Computed values

Au1 Cs2 Nb1 S4 (P2$_1$/m, no. 11) by r2SCAN+rVV10 -> calculated density 4.50 g/cm^3, decomposition energy (negative if stable) -4 meV/atom, E$_{coh}$ per atom 4.25 eV atom⁻¹
Lu1 O6 Sb1 Sr2 (R$\bar{3}$, no. 148) by DFT-r2SCAN -> cell volume per atom 13.8 Å^3/atom
NH4In2I3 (P3m1) by DFT-r2SCAN -> calculated density 4.45 g/cm^3, decomposition energy (negative if stable) 26 meV/atom, E$_{coh}$ per atom 2.74 eV atom⁻¹
Sb2 Sn3 Te3 (Pm$\bar{3}$m, no. 221) by DFT-r2SCAN -> magnetization M 0.00 μ_B/atom
In4 Sr1 Yb1 (P$\bar{6}$m2, no. 187) by DFT-r2SCAN -> calculated density 7.11 g/cm^3, decomposition energy (negative if stable) 10 meV/atom, E$_{coh}$ per atom 2.83 eV atom⁻¹, DOS at E$_F$ 0.22 per eV per atom
B1 C1 N1 (Imm2, no. 44) by an independent-particle absorption spectrum (r2SCAN+rVV10, shifted to HSE06's gap) -> birefringence Δn at 589 nm 1.542, computed blueshift of the optical absorption onset from the electronic band gap 0.00 eV
Br1 N1 Zr1 (Pmmn, no. 59) by DD-r2SCANH with spin-orbit coupling -> minimum direct energy gap less the fundamental gap with the dielectric-dependent hybrid DD-r²SCANH 0.00 eV
In1 Mg2 (Pnma, no. 62) by r2SCAN, for the best-conducting or the mean polarisation -> lowest plasmon energy for the electric field along the most conductive direction or averaged over directions 11.55 eV
C1 Cd2 La3 (P4$_1$32, no. 213) by DFT-r2SCAN -> cell volume per atom 25.9 Å^3/atom
Ru2 Si2 Yb1 (I4/mmm, no. 139) by PBEsol, Reuss's bound at 300 K -> PBEsol Reuss bulk modulus K$_R$ at 300 K 141.8 GPa
Ca1 Cl4 Hg1 (P2$_1$/c, no. 14) by DFT-r2SCAN -> cell volume per atom 28.3 Å^3/atom
ordered Rb$_{0.5}$Na$_{0.5}$MgH$_3$ (Fm$\bar{3}$m, no. 225) by DFT-r2SCAN -> cell volume per atom 12.6 Å^3/atom
alpha-SeO$_2$, gap: HSE06, wavelength: 589, thickness: 500 by r2SCAN+rVV10 with independent particles and HSE06's gap -> spread in the absorption edge across light polarizations 0.10 eV, optical absorption coefficient α at 589 nm 0.00 per μm, ε$_∞$ (IPA) 3.93, Abbe number 29.6
Ir2BeGa (Fm-3m) by DFT-r2SCAN -> frequency of the softest optical mode at the Brillouin-zone center 160 cm⁻¹, maximum phonon frequency ω$_{max}$ at the Gamma point (no NAC) 349 cm⁻¹
Re3Ge3As4 (Im-3m) by DFT-r2SCAN -> magnetization M 0.00 μ_B/atom
wurtzite-stannite Li$_2$CdGeS$_4$, temperature: 300 by Boltzmann equation in PET-MAD, on a structure that the potential relaxed and DFT didn't -> ratio of coherences' conductivity κ$_C$ to total lattice thermal conductivity at 300 K (Boltzmann equation, machine-learned force field) 2 %, Γ$_{4ph}$/Γ$_{total}$ of heat-carrying modes (300 K, BTE, ML potential) 10 %, phonon mean free path at 50% cumulative lattice thermal conductivity at 300 K (BTE, machine-learning potential) 106.7 nm
ScTeCl (Cccm) by r2SCAN+rVV10 -> static dielectric constant κ 15.0
Cs3Au3Sb2 (R-3m) by DFT-HSE06 -> computed band gap 1.78 eV
Ge1 O3 Ti1 (R$\bar{3}$, no. 148) by r2SCAN with independent particles and HSE06's gap -> ε$_∞$ (IPA) 5.05, spread in the absorption edge across light polarizations 0.49 eV, maximum theoretical power conversion efficiency (PCE) of a solar absorber layer 500 nm thick 9.7 %, optical absorption coefficient α at 589 nm 0.00 per μm
LuInGa2O6 (P-1) by DD-r2SCANH with spin-orbit coupling -> computed band gap 5.24 eV
Pd2 Pt1 Tl3 (Cmmm, no. 65) by DFT-r2SCAN -> ħω_p (minimum over directions) 2.98 eV, plasma frequency maximized over polarization directions 7.75 eV, rms Fermi velocity 7.20 10⁵ m/s, resistivity–MFP product 14.9 10⁻¹⁶ Ω m², ρλ along the best axis 7.0 10⁻¹⁶ Ω m², (ρλ)_max (worst axis) 42.3 10⁻¹⁶ Ω m²
Al1 Nb12 Sb2 Si1 (Fm$\bar{3}$, no. 202), (111) slab by DFT-PBEsol -> E$_{surf}$ 2.23 J m⁻²
ordered Rb$_{0.5}$KLi$_{0.5}$SO$_4$ (P$\bar{3}$m1, no. 164) by DFT-r2SCAN -> computed smallest direct band-gap energy E$_g$,dir 6.65 eV
H1 S4 Ta2 (P$\bar{6}$m2, no. 187) by r2SCAN+rVV10 -> calculated density 6.82 g/cm^3, decomposition energy (negative if stable) 2 meV/atom, E$_{coh}$ per atom 5.57 eV atom⁻¹, DOS at E$_F$ 0.26 per eV per atom
B2 F2 O3 Sn1 (P3, no. 143) by r2SCAN+rVV10 -> calculated density 4.56 g/cm^3, decomposition energy (negative if stable) 59 meV/atom, E$_{coh}$ per atom 5.81 eV atom⁻¹
Li2PbO3 (C2/m) by DFT-r2SCAN -> heat of formation -1.57 eV atom⁻¹
Li1 Pt3 Sn2 (P6/mmm, no. 191) by DFT-PBEsol -> room-temperature resistivity 8.5 μΩ·cm
chalcopyrite CuAlS2 (I-42d) by DFT-r2SCAN -> heat of formation -0.97 eV atom⁻¹
Cl6 K1 Sc1 Tl2 (Fm$\bar{3}$m, no. 225) by DFT-HSE06 -> computed smallest direct band-gap energy E$_g$,dir 5.10 eV
Ge3As2Te6 (R-3m) by DFT-HSE06 -> computed smallest direct band-gap energy E$_g$,dir 0.51 eV
Sr5Cu6ThO12 (C2/m) by r2SCAN+rVV10 -> cell volume per atom 13.1 Å^3/atom
Te2 Zr3 (I4/mmm, no. 139) by r2SCAN+D4 -> plasmonic quality factor −ε$_1$/ε$_2$ at 633 nm 0.00, reflectivity at 633 nm 35 %, solar absorption efficiency of a flat surface 59 %